Computed values

LiEuF3 (space group P6_3/m)
functional: HSE
computed band gap: 4.14 eV